compound; system; theory; remark; electric quadrupole coupling constant C_Q of the O-17 nucleus [MHz]
InGaZnO₄ (amorphous, quench rate = 270 K/ps); "O atom (bonded to 1 In and 2 Ga; 2.58 Å from the defect) at an O vacancy (charge 0; the missing O was bonded to 1 In, 2 Ga and 1 Zn; nearest metals Ga at 1.5 Å, Zn at 1.7 Å, Ga at 2.4 Å, In at 2.5 Å and In at 3.5 Å)"; HSE06 on r²SCAN geometries; "such values missed their lab check; a learned potential made the glass"; 5.59